Calculated properties

CdHg2S3 in Cc | HSE | theoretical min. direct gap 0.945 eV | median photon energy of the optical transitions 5.113 eV
Mg4Na2KCsP4 in I4mm | N12 | theoretical min. direct gap 1.409 eV
corundum-type In2S3, ε_[11-20] = -0.5%, uniaxial | HSE | theoretical min. direct gap 1.713 eV | E_strain 0.155 meV per atom | uniaxial stress σ (positive in tension) -0.417 GPa [experiment: unstrained In2S3 (β, I41/amd): smallest direct gap = 2.03 eV (300 K, optical)]
C7H3F2P in P21/m | GW (G0W0@r2SCAN) | theoretical min. direct gap 5.001 eV
SOCl2 in P2_1/c, at 4 GPa | HSE03 | theoretical min. direct gap 4.708 eV
C4H7BrINS2 in Cc, at 12 GPa | TASK | theoretical min. direct gap 2.716 eV
CuLuO2 in R-3m | r2SCAN+D3(BJ) | theoretical min. direct gap 2.998 eV
GaInB2As4 in P1 | HSE | theoretical min. direct gap 0.886 eV